Computed values

When bis(cyclopentadienyl)dimethylhafnium adsorbed on bare W(110) (1.13 nm² cell, gas at 10 Pa) is calculated with transition-state theory on rev-vdW-DF2//r2SCAN+rVV10 (remark: this method missed its lab check on desorption; the adsorbed molecule has a nearly broken bond), the log10 of the equilibrium fractional coverage by the intact molecule, ignoring reactions (250 °C) is 0.0.
When Mo(C6H6)2 adsorbed on a-Si3N4 with 4.3 NH2/nm² and 4.3 NH/nm² (1.16 nm² cell, gas at 10 Pa) is calculated with transition-state theory on r2SCAN+rVV10 (remark: not checked against measurements; a structure isn't fully relaxed; one patch of a glass that a learned potential made; the slab has a lower form), the log10 of the equilibrium fractional coverage by the intact molecule, ignoring reactions (250 °C) is -5.7.